DFT results

At the r2SCAN+rVV10 level, C14H18O3 (#1) shows a calculated minimum direct band gap of 4.43 eV.

At the r²SCAN level, In3SnO6 (#148) shows a worst-axis ρ_0λ of 36.1 ×10⁻¹⁶ Ω m².

According to r2SCAN+U, Co3O2F4 (#2) has a cobalt 3d occupation number per atom of 6.9, a cobalt 3d band centre (filled states only, Fermi level at zero) of -4.30 eV, an oxygen 2p occupation number per atom of 5.0, an oxygen 2p band centre (filled states only, Fermi level at zero) of -3.31 eV, a fluorine 2p occupation number per atom of 5.7 and a fluorine 2p band centre (filled states only, Fermi level at zero) of -4.91 eV.

According to r²SCAN, V6CoSn (#200) has a shortest V–V distance of 2.25 Å, a V–Co nearest-neighbor distance of 2.65 Å and a V–Sn nearest-neighbor distance of 2.72 Å.